Computed values

ScNiZn4 (space group C2/m)
functional: r2SCAN
absorption of a small sphere in water (400 to 700 nm): 16 μm²/μm³
absorption of a small sphere in water (700 to 1350 nm): 4.3 μm²/μm³

KAuTe (space group No. 194)
functional: r²SCAN+rVV10
absorption of a small sphere in water (400 to 700 nm): 6.1 μm²/μm³
absorption of a small sphere in water (700 to 1350 nm): 4.8 μm²/μm³

Ca3Pd4Ga4 (space group No. 217)
functional: r2SCAN
absorption of a small sphere in water (400 to 700 nm): 28 μm²/μm³
absorption of a small sphere in water (700 to 1350 nm): 4.2 μm²/μm³

LaAgAuAl2 (space group No. 119)
functional: r2SCAN
absorption of a small sphere in water (400 to 700 nm): 28 μm²/μm³
absorption of a small sphere in water (700 to 1350 nm): 5.9 μm²/μm³

PdAuAl (space group P-1)
functional: r2SCAN
absorption of a small sphere in water (400 to 700 nm): 21 μm²/μm³
absorption of a small sphere in water (700 to 1350 nm): 4.6 μm²/μm³

SrCaInGa (space group No. 216)
functional: r2SCAN
absorption of a small sphere in water (400 to 700 nm): 27 μm²/μm³
absorption of a small sphere in water (700 to 1350 nm): 5.7 μm²/μm³

TiFeRh2 (space group No. 123)
functional: r2SCAN
absorption of a small sphere in water (400 to 700 nm): 7.5 μm²/μm³
absorption of a small sphere in water (700 to 1350 nm): 3.5 μm²/μm³

Ba4Pt (space group No. 221)
functional: r2SCAN
absorption of a small sphere in water (400 to 700 nm): 37 μm²/μm³
absorption of a small sphere in water (700 to 1350 nm): 9.0 μm²/μm³